DFT results

Au₃TaTe₄ in P4̄2m / r2SCAN+rVV10 / DOS within ~0.2 eV of E_F: 0.085 states/eV per atom
AuCd₂Zn₃ in R3̄m, (0001) plane strained biaxially by +2%, remaining dimensions unchanged / vdW-DF / DOS within ~0.2 eV of E_F: 0.252 states/eV per atom
CuSnSb2 in I-42d / N12-SX / DOS within ~0.2 eV of E_F: 0.464 states/eV per atom
AuCuSn₈ in C222 / PBEsol (remark: doubtful) / DOS within ~0.2 eV of E_F: 0.455 states/eV per atom